{"formula": "BiCa4F4Sb3Se8", "sg": "I4mm", "xc": "HSE06+D3(BJ)", "remark": "doubtful: it includes the strain energy of another functional's geometry", "energy of mixing from CaBiSe2F and CaSbSe2F in the P4/nmm structure [meV/atom]": 3.587}